{"formula": "Ba2RhAg", "sg": "Amm2", "xc": "DFT (r2SCAN)", "L* value": 76, "color coordinate a*": 2, "yellowness (b*)": 0.00, "CIE 1976 a,b chroma": 2}
{"formula": "Cu3GeSeS3", "sg": "Cm", "xc": "DFT (r2SCAN)", "L* value": 56, "color coordinate a*": -2, "yellowness (b*)": 5, "CIE 1976 a,b chroma": 6}